formula; space group; system; functional; remark; result
gallium nitride (GaN); -; complex formed by zinc incorporated on the gallium sublattice and lithium incorporated on the gallium sublattice, net magnetization 2 μB (q = +1), 1 μB (q = 0); HISS + one-dimensional multiphonon theory with HSE06 coupling; such values missed their lab check badly, and real capture can be far faster; direct nonradiative multiphonon hole capture cross section at room temperature, initial charge state 0 1e-15 cm²
ordered Hf0.5Zr0.5O2; Pc; complex formed by an oxygen vacancy and lanthanum incorporated on the zirconium sublattice, on the O sublattice with 1 Hf and 2 Zr neighbours, average bond length 2.11 Å, total magnetization 1 μB for q = 0 and 0 μB for q = -1; r2SCAN + one-dimensional multiphonon theory with HSE06 coupling; such values missed their lab check badly, and real capture can be far faster; direct multiphonon-emission cross section for conduction-band electron capture at room temperature, q = 0 2.8e-15 cm²
3C-SiC; F-43m; carbon vacancy, net magnetization 0 μB (q = +2), 1 μB (q = +1); r2SCAN + one-dimensional multiphonon theory with HSE06 coupling; such values missed their lab check badly, and real capture can be far faster; direct nonradiative multiphonon hole capture cross section at room temperature, initial charge state +1 6.8e-20 cm²
monoclinic HfO2; P21/c; S on O's site next to interstitial H, on the O site with 3 Hf neighbours at a mean 2.08 Å, net spin 1 μB at charge +2 and 0 μB at charge +1; HSE06 + one-dimensional multiphonon theory; "it has rearranged away from the named sites; one charge is never the lowest (negative U); the host also self-traps holes; such values missed their lab check badly, and real capture can be far faster"; "direct nonradiative multiphonon hole capture cross section at room temperature, initial charge state +1 6.3e-18 cm²; direct nonradiative multiphonon hole capture cross section at T = 150 K, initial charge state +1 7.9e-19 cm²; direct nonradiative multiphonon hole capture cross section at T = 450 K, initial charge state +1 1.6e-17 cm²; Cp (300 K, direct multiphonon capture, defect charge q = +1 before capture) 4.2e-11 cm³/s; thermal activation energy of σp near 300 K, hole capture by the defect in charge state +1 0.07 eV"